Calculations on polar orthorhombic (Pca21) Hf0.5Zr0.5O2 with Ge on 6.25% of the cation sites ((001) film at +1% biaxial strain, one quasi-random Hf15Zr15Ge2O64 cell, single domain, axis 1 the long one and 3 along the polarization as counted from fluorite) with r2SCAN+rVV10 (remark: not checked against measurements) yield a piezoelectric constant e33 of -2.06 C/m², a piezoelectric constant e31 of -2.92 C/m², a piezoelectric constant e32 of -1.86 C/m², a piezoelectric constant e15 of -0.57 C/m² and a piezoelectric constant e24 of 0.73 C/m².

With r²SCAN, we obtain for wurtzite AlN with 16.7% Zn and 8.33% V on the cation sublattice (0 GPa, Al36Zn8V4N48 quasirandom supercell, single configuration, one polar domain) (remark: not checked against measurements; the gap is narrow, which makes responses unsure) a piezoelectric constant e33 of 1.33 C/m², a piezoelectric constant e31 of -0.45 C/m², a piezoelectric constant e15 of -0.21 C/m² and a piezoelectric constant e31,f of a clamped film of -0.88 C/m².